Computed values

According to rigid-ion Morse (force field), SrSnO3 [Imma, #74] ((001) in-plane biaxial strain of -0.75%) has a strain energy of 1.372 meV per atom and an average in-plane normal stress (+ tensile, − compressive) of -2.229 GPa. At the MACE-MPA-0 (machine-learned potential) level, In4P3As [Cm, #8] ((001) in-plane biaxial strain of +0.5%) shows a strain energy of 0.408 meV per atom and an average in-plane normal stress (+ tensile, − compressive) of 0.478 GPa. According to PET-OMAD-S (machine-learned potential), Cd2Zn3S5 [R3m, #160] ((0001) in-plane biaxial strain of +3.6%) has a strain energy of 19.32 meV per atom and an average in-plane normal stress (+ tensile, − compressive) of 3.896 GPa. At the PBE level, Mn2CoNi [Pmmm, #47] ((010) plane strained biaxially by +2.4%, remaining dimensions unchanged) (remark: doubtful) shows a strain energy of 10.15 meV per atom. At the rev-vdW-DF2 level, Bi2SbGaTe6 [Cm, #8] ((100) in-plane biaxial strain of +1%) shows a strain energy of 1.030 meV per atom and an average in-plane normal stress (+ tensile, − compressive) of 0.527 GPa. At the PBEsol level, rock-salt CsCl (-1% [110] uniaxial strain) shows a strain energy of 0.166 meV per atom and a tension-positive uniaxial stress of -0.126 GPa. According to MACE-MPA-0 (machine-learned potential), Al3GaS6 [R3, #146] (+2.25% [0001] uniaxial strain) has a strain energy of 3.902 meV per atom and a tension-positive uniaxial stress of 3.127 GPa. At the PET-OMat-S (machine-learned potential) level, thortveitite-type Y2Si2O7 ((100) in-plane biaxial strain of -0.75%) shows a strain energy of 0.879 meV per atom and an average in-plane normal stress (+ tensile, − compressive) of -1.417 GPa. At the MACE-MPA-0 (machine-learned potential) level, PtPdNi2Si4 [Pm, #6] ((001) in-plane biaxial strain of -1%) shows a strain energy of 1.965 meV per atom and an average in-plane normal stress (+ tensile, − compressive) of -2.342 GPa. According to PET-MAD-S 1.6 (machine-learned potential), C15 NbCo2 ((001) in-plane biaxial strain of -2%) has a strain energy of 10.44 meV per atom and an average in-plane normal stress (+ tensile, − compressive) of -6.890 GPa. At the PET-OMat-S (machine-learned potential) level, h-TiAl2 ((001) in-plane biaxial strain of +0.75%) shows a strain energy of 1.087 meV per atom and an average in-plane normal stress (+ tensile, − compressive) of 1.405 GPa. At the MACE-MPA-0 (machine-learned potential) level, Co2CrFe3O8 [R-3m, #166] ((0001) in-plane biaxial strain of +0.75%) shows a strain energy of 1.132 meV per atom and an average in-plane normal stress (+ tensile, − compressive) of 2.187 GPa. At the r2SCAN level, SnSiO4 [Cmmm, #65] (+1.6% [100] uniaxial strain) shows a strain energy of 3.176 meV per atom and a tension-positive uniaxial stress of 6.744 GPa. According to rigid-ion Morse (force field), MgO ((001) in-plane biaxial strain of +3%) has a strain energy of 15.22 meV per atom and an average in-plane normal stress (+ tensile, − compressive) of 7.887 GPa. According to SevenNet-0 (machine-learned potential), SmB5P [P4mm, #99] (uniaxial [001] strain of +3.6%, laterally clamped) has a strain energy of 2.028 meV per atom and a tension-positive uniaxial stress of 1.986 GPa. According to PET-OMAD-S (machine-learned potential), ZrTi3Si4 [Pm, #6] ((100) in-plane biaxial strain of +1%) has a strain energy of 2.808 meV per atom and an average in-plane normal stress (+ tensile, − compressive) of 2.892 GPa. According to PET-OMat-S+D3(BJ) (machine-learned potential), 2H-SnS2 [P-3m1] (+1.8% shear strain between [1-100] and [0001]) has a strain energy of 0.185 meV per atom and a shear stress component of 0.110 GPa. According to MACE-MPA-0 (machine-learned potential), FeCo7 [Cmm2, #35] (+2% [010] uniaxial strain) has a strain energy of 4.059 meV per atom and a tension-positive uniaxial stress of 5.803 GPa. According to PET-MAD-S 1.6 (machine-learned potential), PtAgCuAl [Pmmm] (-1% biaxial strain in the (001) plane) has a strain energy of 2.145 meV per atom and an average in-plane normal stress (+ tensile, − compressive) of -2.432 GPa. According to MACE-MPA-0 (machine-learned potential), 4H-SiC [P63mc] (+2% biaxial strain in the (11-20) plane) has a strain energy of 13.34 meV per atom and an average in-plane normal stress (+ tensile, − compressive) of 9.863 GPa. At the MEAM (force field) level, MnCoNi2 [Pmmm] (+0.5% uniaxial strain along [100]) shows a strain energy of 0.179 meV per atom and a tension-positive uniaxial stress of 1.008 GPa. At the LDA level, GeSc2Se2Te2 [Imm2, #44] ((001) in-plane biaxial strain of -3%) shows a strain energy of 28.18 meV per atom and an average in-plane normal stress (+ tensile, − compressive) of -6.345 GPa. According to MACE-MPA-0 (machine-learned potential), Co4NiSi10 [Immm, #71] ((001) in-plane biaxial strain of -1.6%) has a strain energy of 7.459 meV per atom and an average in-plane normal stress (+ tensile, − compressive) of -5.910 GPa. According to PBEsol, MgZnSe2 [P63mc, #186] ((0001) in-plane biaxial strain of +3.6%) has a strain energy of 17.38 meV per atom and an average in-plane normal stress (+ tensile, − compressive) of 2.890 GPa. At the GFN1-xTB (tight binding) level, GeSi4 [R-3m, #166] (+1.5% [1-100] uniaxial strain) shows a strain energy of 1.829 meV per atom and a tension-positive uniaxial stress of 1.733 GPa. At the SevenNet-l3i5 (machine-learned potential) level, Co3Pt2Ni3 [P-4m2, #115] ((001) plane strained biaxially by +1.6%, remaining dimensions unchanged) shows a strain energy of 9.126 meV per atom and an average in-plane normal stress (+ tensile, − compressive) of 7.167 GPa. At the MACE-MPA-0 (machine-learned potential) level, ThAu [Cmcm, #63] ((001) in-plane biaxial strain of +1.5%) shows a strain energy of 2.775 meV per atom and an average in-plane normal stress (+ tensile, − compressive) of 1.087 GPa. According to PBEsol, Tl3AsSe3 [R3m, #160] (shear strain of +2.25% between the [1-100] and [11-20] directions) has a strain energy of 0.178 meV per atom and a shear stress component of 0.139 GPa. According to SevenNet-l3i5 (machine-learned potential), WTi3O8 [C222, #21] ((010) in-plane biaxial strain of -1.5%) has a strain energy of 3.768 meV per atom and an average in-plane normal stress (+ tensile, − compressive) of -3.187 GPa. At the PBE level, ScTaO4 [P21, #4] (+0.5% [100] uniaxial strain) shows a strain energy of 0.181 meV per atom and a tension-positive uniaxial stress of 1.206 GPa. According to PBEsol, BaCaGa4O8 [Imm2, #44] ((001) plane strained biaxially by +2%, remaining dimensions unchanged) has a strain energy of 6.098 meV per atom and an average in-plane normal stress (+ tensile, − compressive) of 3.698 GPa. According to GFN1-xTB (tight binding), SiGe [Cm, #8] ((010) plane strained biaxially by -3%, remaining dimensions unchanged) has a strain energy of 26.11 meV per atom and an average in-plane normal stress (+ tensile, − compressive) of -6.450 GPa.